Computed values

| Formula | Symmetry | System | Functional | Remark | Result |
|---|---|---|---|---|---|
| La2MnFeO6 | R-3, #148 | +2% strain applied along the [0001] axis | rSCAN | not the ground state | density of electronic states g(E) within roughly 0.2 eV on either side of the Fermi level 0.211 states/eV per atom; spin polarization around the Fermi energy -100 %; highest spin magnetic moment among all atomic sites 3.798 μB |
| La2CoAlO6 | P4/mmm | at 4 GPa | PBE | doubtful | density of electronic states g(E) within roughly 0.2 eV on either side of the Fermi level 0.147 states/eV per atom |
| Ti3MoN2 | Imm2, #44 | biaxially strained by -3% in the (100) plane, cell otherwise fixed | r²SCAN | doubtful: the average over energy may be far from the value at the Fermi level itself, and can even change the other way | density of electronic states g(E) within roughly 0.2 eV on either side of the Fermi level 0.606 states/eV per atom |
| In2Ga | P-62m, #189 | - | rSCAN | doubtful | density of electronic states g(E) within roughly 0.2 eV on either side of the Fermi level 0.383 states/eV per atom |